Calculated properties

Calculations on a neutral Hf vacancy in zinc-blende HfC in F-43m (32-atom cell) with r2SCAN (remark: doubtful: the moment doesn't fit the electron count, so bands are partly filled on this k-mesh) yield a cell spin magnetic moment of 2.23 Bohr magnetons and a largest local magnetic moment (spin contribution) of 0.220 Bohr magnetons.

With r2SCAN, we obtain for C substituting for N in AlN in Fm-3m (6.25% C) (remark: doubtful) a cell spin magnetic moment of 0.344 Bohr magnetons and a largest local magnetic moment (spin contribution) of 0.091 Bohr magnetons.

With HSEsol, we obtain for a Mg-for-Ga substitution (MgGa) in InGaAl2N4 in P3m1, No. 156 (substitution level 1/4) (remark: doubtful) a cell spin magnetic moment of 0.000 Bohr magnetons and a largest local magnetic moment (spin contribution) of 0.112 Bohr magnetons.

Calculations on a Sc-for-Ti substitution (ScTi) in HfTiO4 in Pmc21, No. 26 (substitution level 1/4) with PBEsol yield a cell spin magnetic moment of 0.999 Bohr magnetons and a largest local magnetic moment (spin contribution) of 0.160 Bohr magnetons.

With LDA, we obtain for a neutral P vacancy defect (VP) in Al2NP in R3m, No. 160 (simulation box of 28 atoms) a cell spin magnetic moment of 0.926 Bohr magnetons and a largest local magnetic moment (spin contribution) of 0.113 Bohr magnetons.

With RPBE, we obtain for a neutral F interstitial defect (F(i)) in Zr3Si3N8 in R3, No. 146 (simulation box of 28 atoms) a cell spin magnetic moment of 1 Bohr magnetons and a largest local magnetic moment (spin contribution) of 0.367 Bohr magnetons.

Calculations on a neutral K vacancy defect (VK) in perovskite KMgF3 in Pm-3m, No. 221 (simulation box of 40 atoms) with PBEsol (remark: doubtful) yield a cell spin magnetic moment of 0.188 Bohr magnetons and a largest local magnetic moment (spin contribution) of 0.007 Bohr magnetons.

Calculations on a neutral Sb vacancy in CuMnSb in I-4m2 (24-atom cell) with HSE06 yield a cell spin magnetic moment of 0.234 Bohr magnetons and a largest local magnetic moment (spin contribution) of 4.360 Bohr magnetons.

Calculations on an Al-for-Ti substitution (AlTi) (site 1 of 2) in Ti5SiN8 in I-4, No. 82 (substitution level 1/10) with PBE (remark: doubtful: the moment doesn't fit the electron count, so bands are partly filled on this k-mesh) yield a cell spin magnetic moment of 0.637 Bohr magnetons and a largest local magnetic moment (spin contribution) of 0.036 Bohr magnetons.

With LDA, we obtain for a neutral Zn vacancy defect (VZn) (site 2 of 2) in 4H-ZnS (simulation box of 32 atoms) (remark: doubtful: the moment doesn't fit the electron count, so bands are partly filled on this k-mesh) a cell spin magnetic moment of 0.571 Bohr magnetons and a largest local magnetic moment (spin contribution) of 0.104 Bohr magnetons.

With PBE, we obtain for a neutral Bi vacancy defect (VBi) (site 1 of 3) in a sheet of Bi3SbTe6 (simulation box of 20 atoms) (remark: doubtful) a cell spin magnetic moment of 0.333 Bohr magnetons and a largest local magnetic moment (spin contribution) of 0.068 Bohr magnetons.

Calculations on a P-for-O substitution (PO) in alpha-Cr2O3 (substitution level 1/24) with r2SCAN yield a cell spin magnetic moment of 1 Bohr magnetons and a largest local magnetic moment (spin contribution) of 2.339 Bohr magnetons.

With r²SCAN+D3(BJ), we obtain for a Te-for-I substitution (TeI) in paraelectric SbSI in Pnma, No. 62 (substitution level 1/8) a cell spin magnetic moment of 0.999 Bohr magnetons and a largest local magnetic moment (spin contribution) of 0.430 Bohr magnetons.

With r2SCAN, we obtain for Sn substituting for Sb (site 1 of 2) in Al5PAs2Sb2 in Cm (1 in 6) (remark: doubtful) a cell spin magnetic moment of 0.331 Bohr magnetons and a largest local magnetic moment (spin contribution) of 0.034 Bohr magnetons.

With PBE+D3(BJ), we obtain for a P-for-Se substitution (PSe) in SnSSe in P21/m, No. 11 (substitution level 1/8) (remark: doubtful: the moment doesn't fit the electron count, so bands are partly filled on this k-mesh) a cell spin magnetic moment of 0.702 Bohr magnetons and a largest local magnetic moment (spin contribution) of 0.128 Bohr magnetons.

Calculations on a Zr-for-Bi substitution (ZrBi) in CuBiSCl2 in Cmcm, No. 63 (x_Zr = 16.7%) with r²SCAN+D3(BJ) yield a cell spin magnetic moment of 1 Bohr magnetons and a largest local magnetic moment (spin contribution) of 0.630 Bohr magnetons.

Calculations on a Zn-for-Al substitution (ZnAl) (site 3 of 4) in GaAl2N3 in P3m1, No. 156 (substitution level 1/16) with PBE (remark: doubtful: the moment doesn't fit the electron count, so bands are partly filled on this k-mesh) yield a cell spin magnetic moment of 0.727 Bohr magnetons and a largest local magnetic moment (spin contribution) of 0.202 Bohr magnetons.

With PBE, we obtain for a neutral Al vacancy defect (VAl) in Ga3AlO6 in Cm, No. 8 (simulation box of 40 atoms) a cell spin magnetic moment of 3 Bohr magnetons and a largest local magnetic moment (spin contribution) of 0.480 Bohr magnetons.

With PBEsol, we obtain for a neutral Li vacancy (8-fold site) in Li3BN2 in I41/amd (24-atom cell) (remark: doubtful) a cell spin magnetic moment of 0.453 Bohr magnetons and a largest local magnetic moment (spin contribution) of 0.082 Bohr magnetons.

With HSE06, we obtain for an In-for-Mg substitution (InMg) in SrMg2As2 in P-3m1, No. 164 (8.33% In-doped, at a (0001) biaxial strain of -3% (ordered structure's axes)) (remark: doubtful: the k-mesh, or the interpolation on it, may be too coarse) a cell spin magnetic moment of 1 Bohr magnetons and a largest local magnetic moment (spin contribution) of 0.087 Bohr magnetons.

With PBEsol, we obtain for Ag substituting for Mg (site 3 of 3) in Mg3ZnF8 in Pmmm (1 in 9) a cell spin magnetic moment of 0.999 Bohr magnetons and a largest local magnetic moment (spin contribution) of 0.577 Bohr magnetons.

With PBE+U, we obtain for a F-for-O substitution (FO) (next to 3 Mn) in Cd2Mn3O8 in P63mc, No. 186 (substitution level 1/16) a cell spin magnetic moment of 19 Bohr magnetons and a largest local magnetic moment (spin contribution) of 3.826 Bohr magnetons.

With r2SCAN, we obtain for F substituting for O (site 1 of 2) in SnSiO4 in C2221 (1 in 16) a cell spin magnetic moment of 1 Bohr magnetons and a largest local magnetic moment (spin contribution) of 0.115 Bohr magnetons.

Calculations on a neutral As vacancy defect (VAs) in BAlAs2 in P-4m2, No. 115 (simulation box of 32 atoms) with revPBE+D3(BJ) yield a cell spin magnetic moment of 0.999 Bohr magnetons and a largest local magnetic moment (spin contribution) of 0.153 Bohr magnetons.

With LDA, we obtain for a Sn-for-Ga substitution (SnGa) (site 3 of 3) in GaAlAs2 in P3m1, No. 156 (substitution level 1/9) (remark: doubtful) a cell spin magnetic moment of 0.211 Bohr magnetons and a largest local magnetic moment (spin contribution) of 0.031 Bohr magnetons.

With PBEsol, we obtain for a neutral Li interstitial defect (Li(i)) in YNbO4 in P21, No. 4 (simulation box of 24 atoms) (remark: doubtful: the moment doesn't fit the electron count, so bands are partly filled on this k-mesh) a cell spin magnetic moment of 0.770 Bohr magnetons and a largest local magnetic moment (spin contribution) of 0.207 Bohr magnetons.

With PBE, we obtain for a P-for-Se substitution (PSe) in a sheet of Sn2PtS4Se2 (substitution level 1/6) a cell spin magnetic moment of 1 Bohr magnetons and a largest local magnetic moment (spin contribution) of 0.268 Bohr magnetons.

With r²SCAN+rVV10, we obtain for a Cd-for-Al substitution (CdAl) in AlBN2 in Pmc21, No. 26 (substitution level 1/8) a cell spin magnetic moment of 1 Bohr magnetons and a largest local magnetic moment (spin contribution) of 0.189 Bohr magnetons.

Calculations on a neutral P vacancy defect (VP) (next to 2 Al and 2 Ga) in GaAl3P3As in Cm, No. 8 (32-atom supercell, -1% in-plane biaxial strain, (001)-oriented in the ordered crystal's frame) with PBEsol (remark: doubtful) yield a cell spin magnetic moment of 0.256 Bohr magnetons and a largest local magnetic moment (spin contribution) of 0.032 Bohr magnetons.

With PBE, we obtain for a neutral Ga vacancy defect (VGa) (site 3 of 3) in GaAlN2 in P3m1, No. 156 (simulation box of 48 atoms) a cell spin magnetic moment of 3 Bohr magnetons and a largest local magnetic moment (spin contribution) of 0.466 Bohr magnetons.

Calculations on S substituting for Cl in tetragonal LaOCl in P4/nmm (1 in 8) with WC yield a cell spin magnetic moment of 1 Bohr magnetons and a largest local magnetic moment (spin contribution) of 0.633 Bohr magnetons.

Calculations on Ga substituting for Si in GeSiN2O in Cm (25% Ga) with PBE (remark: doubtful) yield a cell spin magnetic moment of 0.998 Bohr magnetons and a largest local magnetic moment (spin contribution) of 0.210 Bohr magnetons.